A neutral Ca atom on Ga's site in clean GaN (10-10) facet (1.32 nm² surface cell) was studied in r²SCAN+rVV10 (remark: includes a rearrangement of the surface), where its Bader charge of the Ca atom (in the top atomic layer) equals 1.54 e.

Calcium on the gallium site in wurtzite gallium nitride was studied in r²SCAN, where its Bader charge on Ca for defect charge state q = -1 equals 1.42 e.